DFT results

When an O vacancy with 2 added H atoms near the amorphous Al2O3/bixbyite In2O3(001) interface (0.0 Å into the bixbyite In2O3 from interface 1) is calculated with HISS (remark: one site in one model; shallow levels aren't counted; the passivant doesn't stay bonded at the defect; a nearby site is lower; a lower state of another sort isn't counted; its depth differs with its charge), the most stable charge state for E_F at the bixbyite In2O3 VBM is 4 e and the charge state of lowest formation energy with E_F at the CBM of In2O3 in the bixbyite structure is 2 e.